{"formula": "an SnS-type monolayer of SnGeSSe (Ge and S above, Sn and Se below)", "case": "uniform polarization reversal at fixed lattice, at the transition state", "xc": "r2SCAN+rVV10", "remark": "not checked against measurements", "d_Sn–S for Sn with CN = 5 [angstrom]": 2.52, "minimum bond length d(Sn–Se) for Sn in 5-fold coordination [angstrom]": 2.81, "max. Sn-Se distance (Sn CN = 5) [angstrom]": 3.24, "d_Ge–Se for Ge with CN = 5 [angstrom]": 2.46, "minimum bond length d(Ge–S) for Ge in 5-fold coordination [angstrom]": 2.66, "max. Ge-S distance (Ge CN = 5) [angstrom]": 3.44}